DFT results

Ge2I6Zn in Pm; r2SCAN+D4; magnetic moment 0.00 Bohr magnetons per atom